tetragonal PdZn₃ [I4/mmm], (1 0 0) slab, film 9.4 angstroms in thickness; r2SCAN meta-GGA; WF: 4.39 eV